DFT results

Task: estimate the Stillinger-Weber (force field) result for Cd6S5Te in P3m1, trigonal (remark: without LO-TO splitting).
Answer: ω_max(Γ) 374 cm^-1